At the r2SCAN meta-GGA level, LaBaO₂ in R-3m shows a calculated band gap E_g of 0.0 eV.